Calculated properties

We ran r²SCAN+rVV10 on MgCuSb (F-43m) and found that its static dielectric constant is 20.2.